{"compound": "Hf3Zr3VBi2", "space_group": "P-62m", "method": "r2SCAN meta-GGA", "Js [T]": 0.063, "P(EF) [%]": 40}
{"compound": "rhombohedral Cu6NiPd12", "space_group": "R-3", "method": "r2SCAN meta-GGA", "Js [T]": 0.13, "P(EF) [%]": -37}
{"compound": "tetragonal CoFeMn6", "space_group": "P4/mmm", "method": "r2SCAN meta-GGA", "Js [T]": 1.01, "P(EF) [%]": -31}
{"compound": "tetragonal ordered Ta0.8Nb0.2Ru", "space_group": "P4/mmm", "method": "r2SCAN meta-GGA", "Js [T]": 0.019, "P(EF) [%]": 4}
{"compound": "tetragonal GaIrNbNi", "space_group": "I-4m2", "method": "r2SCAN meta-GGA", "Js [T]": 0.20, "P(EF) [%]": 38}
{"compound": "orthorhombic CuNpS3Sr", "space_group": "Cmcm", "method": "r2SCAN meta-GGA", "Js [T]": 0.34}
{"compound": "orthorhombic AlLa4Si3", "space_group": "Pmm2", "method": "r2SCAN meta-GGA", "Js [T]": 0.007, "P(EF) [%]": -16}
{"compound": "CuTiS2", "space_group": "R3m", "method": "r2SCAN meta-GGA", "Js [T]": 0.15, "P(EF) [%]": -56}
{"compound": "triclinic NpO2(NO3)2·3H2O", "space_group": "P-1", "method": "r²SCAN+rVV10", "Js [T]": 0.057}
{"compound": "Ag2CuCl6", "space_group": "P21/c", "method": "r²SCAN+U+rVV10", "Js [T]": 0.058, "P(EF) [%]": -2}
{"compound": "triclinic LaO24P6Ti4", "space_group": "P1", "method": "r²SCAN+U", "Js [T]": 0.026}
{"compound": "monoclinic NpO6PaSr2", "space_group": "P21/c", "method": "r²SCAN+U", "Js [T]": 0.29}
{"compound": "tetragonal OPuTl", "space_group": "P4/nmm", "method": "r2SCAN meta-GGA", "Js [T]": 0.90, "P(EF) [%]": 62}
{"compound": "Tl3Mn2I8", "space_group": "C2/m", "method": "r²SCAN+U+rVV10", "Js [T]": 0.20, "P(EF) [%]": 54}
{"compound": "orthorhombic IrNi5Rh6", "space_group": "Cmmm", "method": "r2SCAN meta-GGA", "Js [T]": 0.62, "P(EF) [%]": -23}
{"compound": "triclinic Cl6GaNa2Ti", "space_group": "P1", "method": "r²SCAN+U+rVV10", "Js [T]": 0.047}
{"compound": "monoclinic AmS3Tl3", "space_group": "P21/m", "method": "r²SCAN+rVV10", "Js [T]": 0.34, "P(EF) [%]": 100}
{"compound": "triclinic Ni9O10Zn", "space_group": "P-1", "method": "r²SCAN+U", "Js [T]": 0.13}
{"compound": "monoclinic Cr2Eu5O12", "space_group": "C2/m", "method": "r2SCAN meta-GGA", "Js [T]": 1.52, "P(EF) [%]": 100}
{"compound": "AgCu2Cl6", "space_group": "P-1", "method": "r²SCAN+rVV10", "Js [T]": 0.18}
{"compound": "Ni2MnSbO6", "space_group": "P1", "method": "r²SCAN+U", "Js [T]": 0.44}
{"compound": "cubic Co5PdS8", "space_group": "F-43m", "method": "r2SCAN meta-GGA", "Js [T]": 0.057, "P(EF) [%]": 62}
{"compound": "trigonal Co5Fe", "space_group": "P-3m1", "method": "r2SCAN meta-GGA", "Js [T]": 2.17, "P(EF) [%]": -65}
{"compound": "trigonal Br6CsVY", "space_group": "P312", "method": "r²SCAN+U+rVV10", "Js [T]": 0.10}